1. orthorhombic dicobalt phosphide (Co₂P) in Pnma: RPBE//rev-vdW-DF2 (remark: a lower electronic state may exist; only collinear orders in a small cell were searched) total magnetic moment per formula unit 0.40 μB, highest magnetic moment on any atom 0.25 μB
2. hexagonal molybdenum triiodide (MoI₃) in P6₃/mcm: optB88-vdW//rev-vdW-DF2 (remark: has imaginary modes; open d shells are described poorly without a U; only collinear orders in a small cell were searched) total magnetic moment per formula unit 0.00 μB, highest magnetic moment on any atom 2.02 μB
3. C14 TiZn₂: rev-vdW-DF2 (remark: only collinear orders in a small cell were searched) total magnetic moment per formula unit 1.14 μB, highest magnetic moment on any atom 1.01 μB
4. triclinic molybdenum pentachloride (MoCl₅) in P1̄: r²SCAN+rVV10//rev-vdW-DF2 (remark: has imaginary modes; open d shells are described poorly without a U; only collinear orders in a small cell were searched) total magnetic moment per formula unit 1 μB, highest magnetic moment on any atom 0.86 μB